DFT results

We ran SevenNet-0 (machine-learned potential) on orthorhombic GaIn₃P₂As₂ in Fmm2, #42 and found that its Hill-averaged shear modulus GH is 23.13 GPa, its E_VRH is 60.60 GPa, its alloy formation enthalpy from the P-4m2 parent compounds In₂PAs and Ga₂PAs is 8.444 meV atom⁻¹, its Poisson's ratio from the Hill-averaged bulk and shear moduli is 0.310, its hardness (Vickers, empirical estimate) is 3.492 GPa and its longitudinal wave velocity of the polycrystalline aggregate is 4.123 km/s.
We ran optB88-vdW on Hf3Co2Si3 in Cmcm and found that its mean density of states in a window of roughly ±0.4 eV centred on EF is 0.718 states/eV per atom.
We ran revPBE on the (10-10) face of hexagonal SnIn in P6₃/mmc, #194 (12.0 Å thick film) (remark: doubtful: it includes the strain energy of another functional's geometry) and found that its surface formation energy is 0.21 J m-2.
We ran r²SCAN+SOC on a neutral vacant Sb site in zincblende indium antimonide (indium-rich, 32 atoms/cell) (remark: doubtful: it includes the strain energy of another functional's geometry) and found that its E_f is 2.44 eV.
We ran LDA on a 2D sheet of monoclinic Sb₂SeSTe in P2/m, #10 (layer count 1) and found that its computed minimum direct band gap is 1.090 eV.
We ran r²SCAN+D4 on a neutral Al vacancy in AlBSb2 in R3m (28-atom cell) and found that its mean density of states in a window of roughly ±0.4 eV centred on EF is 0.189 states/eV per atom.
When a neutral vacant N site (site 1 of 2) in rhombohedral Hf₅CN₄ in R-3m, #166 (supercell of 30 atoms) is calculated with r2SCAN (remark: doubtful), the mean density of states in a window of roughly ±0.4 eV centred on EF is 0.272 states/eV per atom.
When a Br substitutional on S (site 1 of 2) in a sheet of Hf₃S₄Se₂ (with 12.5% bromine) is calculated with PBE (remark: doubtful), the work function is 4.74 eV.